With DFT-r2SCAN, we obtain for SrScInO4 (space group Pmc21) an ε_static (polaron model input) of 16.2 and a saturation drift velocity vs in the textbook approximation of 1.32 10⁵ m/s.

Calculations on Be3PoTe2 (space group P3m1) with r2SCAN+rVV10 yield an ε_static (polaron model input) of 8.6 and a mean LO-phonon energy ELO of 60 meV.